Computed values

When the reaction Ir(Me-amd)(CO)2(g) → Ir(s) + CH3CHNCH3(g) + HCN(g) + 2 CO(g) + 1/2 H2(g) (Me-amd: N,N'-dimethylacetamidinate) is calculated with CCSD(T) with measured sublimation enthalpies, the reaction enthalpy at 298 K is 2.18 eV.

We ran ωB97M(2) with measured sublimation enthalpies on the reaction Ru(Me-amd)2(CO)2(g) + 10 H2O(g) → Ru(s) + 6 CO2(g) + 4 HCN(g) + 17 H2(g) (Me-amd: N,N'-dimethylacetamidinate) (remark: the same calculation in ωB97M-V missed its lab check) and found that its reaction enthalpy at 298 K is 9.23 eV.

We ran ωB97M-V with measured sublimation enthalpies and rev-vdW-DF2's formation energy of the solid on the reaction Ni(CH2CHCH2)Cp(g) + 1/3 Si3H8(g) → NiSi(s) + 8/5 CpH(g) + 23/15 H2(g) (remark: this method missed its lab check) and found that its reaction enthalpy at 298 K is -2.17 eV.

We ran CCSD(T) with measured sublimation enthalpies on the reaction 3 MoO2Cl2(g) + 4 H2(g) → Mo(s) + 2 MoOCl3(g) + 4 H2O(g) and found that its reaction enthalpy at 298 K is -0.65 eV.

When the reaction Al(N(CH3)2)3(g) + Ir(CH2CHCH2)(CO)3(g) → IrAl(s) + 3 CH3NCH2(g) + 3/2 C2H4(g) + 3 CO(g) + H2(g) is calculated with ωB97M-V with measured sublimation enthalpies and rev-vdW-DF2's formation energy of the solid (remark: this method missed its lab check), the reaction enthalpy at 298 K is 3.56 eV.

We ran ωB97M(2) with measured sublimation enthalpies and rev-vdW-DF2's formation energy of the solid on the reaction Ni(dmap)2(g) + 2 SiH3CH3(g) → NiSi2(s) + CH3N(CH3)CH2C(CH3)O(g) + CH3NCH2(g) + HCHO(g) + C2H2(g) + 5 H2(g) + 2 CH3(g) (dmap: 1-dimethylamino-2-propoxide) (remark: the same calculation in ωB97M-V missed its lab check) and found that its reaction enthalpy at 298 K is 8.60 eV.

We ran ωB97M(2) with measured sublimation enthalpies and rev-vdW-DF2's formation energy of the solid on the reaction Ti(CH3CH(CH3)O)4(g) + 5 Al(CH3)3(g) → TiAl(s) + 4 Al(CH3CH(CH3)O)(CH3)2(g) + 7/3 CH3CCH(g) + 35/6 H2(g) (remark: the same calculation in ωB97M-V missed its lab check) and found that its reaction enthalpy at 298 K is 5.67 eV.

When the reaction NbI5(g) + Si2Cl6(g) + 11/2 H2(g) → NbSi2(s) + 6 HCl(g) + 5 HI(g) is calculated with CCSD(T) with measured sublimation enthalpies and rev-vdW-DF2's formation energy of the solid, the reaction enthalpy at 298 K is 4.85 eV.

When the reaction Co(acac)3(g) + 1/2 H2(g) + 2 SiH4(g) → CoSi2(s) + 2 CH2CO(g) + 5 C2H4(g) + CO(g) + 3 H2O(g) (acac: acetylacetonate) is calculated with ωB97M(2) with measured sublimation enthalpies and rev-vdW-DF2's formation energy of the solid (remark: the same calculation in ωB97M-V missed its lab check), the reaction enthalpy at 298 K is 4.07 eV.

When the reaction 3 Mo(CO)6(g) + SiH3N(CH3)2(g) → Mo3Si(s) + CH3NCH2(g) + 18 CO(g) + 2 H2(g) is calculated with ωB97M-V with measured sublimation enthalpies and rev-vdW-DF2's formation energy of the solid (remark: this method missed its lab check), the reaction enthalpy at 298 K is 6.49 eV.

When the reaction Ta((CH3)3CN)(N(CH3)2)3(g) + 2 SiH3N(CH3)2(g) → TaSi2(s) + CH3C(CH2)CH3(g) + 4 CH3NCH2(g) + 2 HCN(g) + 15/2 H2(g) is calculated with ωB97M-V with measured sublimation enthalpies and rev-vdW-DF2's formation energy of the solid (remark: this method missed its lab check), the reaction enthalpy at 298 K is 7.92 eV.

We ran ωB97M(2) with measured sublimation enthalpies and rev-vdW-DF2's formation energy of the solid on the reaction Ti(N(CH3)2)3Cp(g) + 2 [Al(N(CH3)2)3]2(g) → Al3Ti(s) + AlCp(g) + 15 CH3NCH2(g) + 15/2 H2(g) (remark: the same calculation in ωB97M-V missed its lab check) and found that its reaction enthalpy at 298 K is 25.36 eV.

When the reaction 3 [Al(N(CH3)2)3]2(g) + Ru(CO)4(g) → RuAl6(s) + 9 HN(CH3)2(g) + 9 CH3NCH2(g) + 4 CO(g) is calculated with ωB97M-V with measured sublimation enthalpies and rev-vdW-DF2's formation energy of the solid (remark: this method missed its lab check), the reaction enthalpy at 298 K is 20.10 eV.

When the reaction Ru(EtCp)2(g) + [Al(CH3)2Cl]2(g) → RuAl(s) + Al(CH3)Cl2(g) + 2.12 cyclo[C(CHCH3)CHCHCHCH](g) + 7/10 H2(g) + 2.16 CH4(g) is calculated with CCSD(T) with measured sublimation enthalpies and rev-vdW-DF2's formation energy of the solid, the reaction enthalpy at 298 K is 2.15 eV.

When the reaction RhCp(CO)2(g) + 5/2 N2H4(g) → Rh(s) + 5 HCN(g) + 2 CO(g) + 5 H2(g) is calculated with ωB97M(2) with measured sublimation enthalpies (remark: the same calculation in ωB97M-V missed its lab check), the reaction enthalpy at 298 K is 4.16 eV.

We ran ωB97M-V with measured sublimation enthalpies and rev-vdW-DF2's formation energy of the solid on the reaction 2 Ni(iPr-dad)2(g) + 1/2 Si2Cl6(g) → Ni2Si(s) + 4 CH3CHCH2(g) + 4 CH3CN(g) + 4 C2H2(g) + 4 HCN(g) + 13/2 H2(g) + 3 HCl(g) (iPr-dad: 1,4-diisopropyl-1,4-diazabutadiene) (remark: this method missed its lab check) and found that its reaction enthalpy at 298 K is 19.73 eV.

We ran ωB97M-V with measured sublimation enthalpies and rev-vdW-DF2's formation energy of the solid on the reaction Rh(acac)(CO)2(g) + AlI3(g) + 1/2 H2(g) → RhAl(s) + CH3CCC(CH3)O(g) + 2 CO(g) + 3/2 I2(g) + H2O(g) (acac: acetylacetonate) (remark: this method missed its lab check) and found that its reaction enthalpy at 298 K is 2.84 eV.